GaAs (space group F-43m, #216), substitutional C on the Ga site at the Ga-core 30° Shockley partial, Burgers vector 1/6⟨112⟩, line along ⟨110⟩, glide plane (111), core structure: glide set, with its core atoms paired along the line, one defect per 16.0 Å of line; DFT-r2SCAN; shortest interatomic distance from C in the bulk crystal (charge state +1) 2.11 Å; Löwdin partial charge of C in the bulk for the +1 charge state -0.46 e